Co5AlTa2 [C222, no. 21], +2.4% [100] uniaxial strain / LDA / magnetic moment 0.22 μB per atom
Ga2Fe2La [I4/mmm, no. 139] / optPBE-vdW / magnetic moment 0.67 μB per atom